First-principles data

Mn impurity at the Σ5 (310)[001] symmetric tilt grain boundary in face-centered cubic Cu, Cu substitutional site, 2.7 Å off the boundary plane, 1 solute/0.81 nm²; r2SCAN (remark: this method missed its lab check); segregation energy relative to a substitutional site in bulk Cu (negative = favorable segregation): -0.03 eV